Calculated properties

At the RPBE//rev-vdW-DF2 level, MoCl5* dissociation to MoCl4* + Cl* on H/Mo(110) with 10.7 H atoms/nm² (in-plane cell area 1.12 nm²) (remark: the saddle has no imaginary mode on a rigid slab; the layer rearranges into a higher form than its reference, and a lower one may exist; the clean surface's value is doubtful) shows an ETS(covered) − ETS(clean), both relative to the gas phase of 1.77 eV.